Task: estimate the r2SCAN+rVV10 result for polar orthorhombic Hf0.5Zr0.5O2 (space group 29) with cation-site Be at 3.12% and compensating O vacancies on 1.56% of the O sublattice ((111) film, -2% epitaxial strain, one Zr16Hf15BeO63 SQS supercell) (remark: not checked against measurements).
Answer: ⟨ε^S⟩, static relative permittivity 22.4, static dielectric constant normal to the film at fixed strain 23.2, ε_∞ (mean) 4.84, clamped static relative permittivity along a (long axis) 19.7, clamped static relative permittivity along b 23.1 and polar-axis (c) static dielectric constant, strain-clamped 24.5

Q: What does transition-state theory on rev-vdW-DF2//r2SCAN+rVV10 give for the reaction Ru(tmm)(CO)3 → C7H5O3Ru* + H* (by C-H scission; Ru(tmm)(CO)3 = tricarbonyl(trimethylenemethane)ruthenium) at a full inhibitor layer of bis(dimethylamino)dimethylsilane (bound by SiMe2(NMe2)2 → SiC6H17N2* + ½ H2; 0.7 per nm²) on bare Co(0001) surface (A = 1.47 nm², P = 10 Pa) (remark: not checked against measurements; assumes that the H is carried off; with estimated vibrations)?
A: The log10 of the net turnover frequency in s⁻¹ at 150 °C, neglecting competing reactions is 4.2, the log10 of the net turnover frequency in s⁻¹ at 250 °C, neglecting competing reactions is 4.2 and the log10 of the net turnover frequency in s⁻¹ at 350 °C, neglecting competing reactions is 4.1.

Task: estimate the DFT-r2SCAN result for an O atom (bonded to 1 In and 2 Zn; to 1 In and 3 Zn without the defect; 3.11 Å from the defect) at interstitial H (charge -1; as a hydroxyl; nearest metals Zn at 2.4 Å, Zn at 2.7 Å, In at 2.7 Å, In at 2.7 Å and In at 2.8 Å) in amorphous multicomponent oxide with In, Ga and Zn cations in a mole ratio of 1:3:6 (remark: not checked against measurements; a learned potential made the glass; metals trap two of the electrons, and in HSE06 such forms are almost never as stable as charge +1; includes a lasting rearrangement of the glass; without the cell's charged background, about 0.2 eV higher per unit of positive charge; with the core hole its sign may differ).
Answer: initial-state ΔBE(O 1s) vs. the O mean in the defect-free film -0.88 eV and defect-induced initial-state shift in the O 1s binding energy of the same atom -0.49 eV

Task: estimate the r2SCAN ΔSCF on r2SCAN+rVV10 geometries result for a Hf atom (in Cl3Hf; bonded to 3 Cl, and to As of the surface) of the adsorbed product of the step HfCl4 → HfCl3* + Cl* on bare GaAs(110) (coverage 0.74 per nm²) (remark: not checked against measurements; the product may have lower forms; less sure, as electrons probably drifted into a level that the hole pulls down; less sure for a transition metal in a compound).
Answer: ΔE_B(Hf 4f7/2) relative to Hf bound to 4 Cl in HfCl4(g) -2.14 eV and final-state term of ΔBE(Hf 4f7/2) vs. gas-phase HfCl4 (reference Hf bonded to 4 Cl) -2.36 eV